DFT results

With r2SCAN+rVV10, we obtain for Cd$_2$BeTe$_2$I$_2$ in C2, #5 a bulk modulus of 26 GPa.
Calculations on the (10-10) face of Mg$_2$Ni$_3$Pt intermetallic in P6$_3$/mmc, #194 with r²SCAN yield a surface energy of 1.55 J/m2.
With r²SCAN, we obtain for Sr$_2$Zn$_3$In$_5$ intermetallic in Ibam, #72 a mean energy of a set of vacancies of 1.02 eV.
Calculations on the yttrium zirconium iron boride YZrFe$_6$B$_4$ in Pmmm, #47 with r²SCAN yield a density of 6.98 g/cm³, an energy above competing phases of 170 meV/atom, a cohesive energy of 5.47 eV/atom and a states at Fermi level of 0.49 per eV per atom.
With r²SCAN, we obtain for the bismuth scandium titanium oxide BiSc$_3$Ti$_5$O$_{16}$ in C2/m, #12 (non-spin-polarized) a formation energy of -3.25 eV/atom.
With r²SCAN, we obtain for the titanium nickel ruthenium boride Ti$_9$Ni$_2$Ru$_{18}$B$_8$ in P4/mbm, #127 a volume of 12.3 Å³/atom.
With r2SCAN+rVV10, we obtain for a neutral missing arsenic atom (V$_{\mathrm{As}}$) in RhAsSe in Pna2$_1$, #33 (in the arsenic-rich limit) a formation energy of 3.39 eV.
Calculations on the (211) face of bismuth copper oxide BiCu$_2$O$_4$ in I4$_1$/a, #88 with r2SCAN+U+rVV10 yield a surface energy of 1.07 J/m2.
With r²SCAN, we obtain for CaIrAl$_2$ intermetallic in Cmcm, #63 a mean energy of a set of vacancies of 2.06 eV.
With r²SCAN, we obtain for Ba3O2(O2) in P63mc a volume of 23.5 Å³/atom.
Calculations on LiBaMgGaSiN4 in P42 with r2SCAN+U, at the ground state's structure yield an estimated depth of Ce³⁺'s 5d level below the conduction band of 0.93 eV.
With r²SCAN, we obtain for CuAl3P2Se2 in P-4m2 a formation energy of -0.74 eV/atom.
Calculations on a (001)-oriented NaLa₂Sb₂TeSeI surface in No. 129 with r2SCAN+rVV10 yield a work function of 4.04 eV.
Calculations on a neutral missing ruthenium atom (V$_{\mathrm{Ru}}$) in Ru$_2$TaSn intermetallic in I4/mmm, #139 with r2SCAN with the RPA's correction yield an energy of a vacancy of Ru with the RPA's correction of 1.27 eV.
With r2SCANh, we obtain for RaZn7Sc15GaO32 in Cm a net magnetic moment of 0.00 μB/atom.
Calculations on the (112) face of tantalum niobium arsenide Ta$_3$NbAs$_4$ in Pmm2, #25 with r²SCAN yield a surface energy of 1.98 J/m2.
Calculations on the (01-12) surface of AuGaO2 in R-3m with r2SCAN+rVV10 yield a semilocal ionisation energy of 4.99 eV and a semilocal electron affinity of 4.69 eV.
With r²SCAN, we obtain for the (211) face of lanthanum palladium germanide LaPd$_2$Ge in Pnma, #62 (remark: perhaps lowered by a distortion) a surface energy of 1.04 J/m2.
With r²SCAN, we obtain for the (121) surface of TiNb2B4 in Immm a work function of 4.25 eV.
With GGA-PBEsol, we obtain for MgB$_2$C$_2$ (0001) in P-31m, #162 (remark: may be polar) a surface energy of 1.20 J/m2.
With r²SCAN, we obtain for the cesium scandium sulfide CsSc$_4$S$_6$ in C2/m, #12 a volume of 23.3 Å³/atom.
With HSE, we obtain for Sn$_2$GeO$_6$ in P321, #150 a calculated least direct gap of 3.42 eV and a calculated band gap with spin-orbit coupling of 3.42 eV.
Calculations on CuAlMo2O8 in P-1 with the study of doping limits (r2SCAN, against HSE06's band edges) yield a n-type doping limit below the conduction-band bottom of 1.50 eV.
With r2SCAN+rVV10, we obtain for the magnesium mercury oxide MgHgO$_2$ in R-3m, #166 a volume of 13.1 Å³/atom.